First-principles data

When CuAu₃La₄ (Pmm2) is calculated with OFR2, the near-Fermi-level density of states (DOS, window half-width ≈ 0.2 eV) is 0.783 states/eV per atom.
When MgZn₃O (Pm3̄m) is calculated with MACE-MPA-0 (machine-learned potential), the elastic stiffness constant C11 is 307.8 GPa, the elastic stiffness constant C12 is 39.67 GPa and the elastic stiffness constant C44 is -35.95 GPa.
We ran SevenNet-l3i5 (machine-learned potential) on Cd3ZnTe4 (R3m) (remark: without LO-TO splitting) and found that its highest Γ-point phonon frequency is 166 cm⁻¹.
We ran MS-B86bl on CuSrS₂ (P4/mmm) and found that its computed band gap is 0.00 eV.
When Al₂FeV₃C₂ (P3m1) (+2% (0001) biaxial strain) is calculated with SOGGA, the magnetization M is 0.23 Bohr magnetons per atom.
When VTeS (P2/m) (spins antiparallel between neighbouring (010) planes) is calculated with HISS (remark: doubtful: it includes the strain energy of another functional's geometry), the energy difference E − EFM (reference initialized as FM) is 40.45 meV per V atom.
When Fe4CoNi3 (P4/mmm) is calculated with EAM (force field), the K0 is 140 GPa.
We ran GFN1-xTB (tight binding) on ordered WS₀.₅Se₁.₅ (P3m1) and found that its G_VRH is 40.07 GPa, its E_Hill is 97.24 GPa, its elastic stiffness constant C11 is 189.5 GPa, its elastic stiffness constant C12 is 26.58 GPa and its elastic stiffness constant C13 is 12.44 GPa.
We ran PBEsol+SOC on Ga₂Pu (P6/mmm) (+1.5% (112̄0) biaxial strain) and found that its computed band gap is 0.00 eV.
We ran r2SCAN meta-GGA on Al₁₀RhCuNi₈ (I4/mmm) (+4.5% (001) biaxial strain) and found that its strain along the (001) plane normal is -4.961 %.
When Zr₃LiC₂ (P6₃/mmc) is calculated with PET-OMat-S (machine-learned potential) (remark: without LO-TO splitting), the highest Γ-point phonon frequency is 543 cm⁻¹.
We ran HSE06 hybrid DFT on layered lithium niobite (uniaxial [112̄0] strain of -1.2%) and found that its effective mass of electrons is 1.42 m0.
We ran mBEEF on In₆N₄PAs (P3m1) (+2% (0001) biaxial strain) and found that its mean biaxial stress (tension positive) is 3.127 GPa.
When B₆As₅Sb (Pm) (-3% (100) biaxial strain) is calculated with TASK, the effective mass of electrons is 0.29 m0.
When TaMoTiC₃ (P3m1) is calculated with M11-L, the near-Fermi-level density of states (DOS, window half-width ≈ 0.2 eV) is 0.424 states/eV per atom.
We ran r2SCAN+SOC on PdTiGe (P6̄2m) (uniaxial [0001] strain of +0.8%) and found that its near-Fermi-level density of states (DOS, window half-width ≈ 0.2 eV) is 0.505 states/eV per atom, its energy difference ΔE with respect to the unstrained lattice is 0.469 meV/atom and its axial stress under uniaxial loading (tensile positive) is 0.880 GPa.